First-principles data

Compound; System; Functional; Remark; d(O–C) at the transition state for the bond being cleaved [Å]; Magnitude of the imaginary vibrational wavenumber at the saddle point, slab kept rigid [1/cm]; net Bader charge of the adsorbate at the transition state [e]; ZPE difference between transition state and initial state [eV]
CO2* decomposition into CO* and O* on rhodium (111) precovered with 9.9 CO nm⁻²; 1.01 nm² surface supercell; rev-vdW-DF2; the barrier may be too high, as the path starts above the reactants' lowest state; 1.82; 397; -0.61; -0.06